Simulation summary

## CCHC(C)CHCHCC on the (0001) surface of ruthenium precovered with 3.9 oxygen atoms per nm², in-plane cell area 1.02 nm²
rev-vdW-DF2 results
remark: the layer rearranges into a higher form than its reference, and a lower one may exist
net adsorbate charge (Bader partitioning of the electron density): -1.43 e
work function shift upon adsorption: -0.61 eV
highest adsorbate normal-mode frequency (harmonic approximation): 3098 1/cm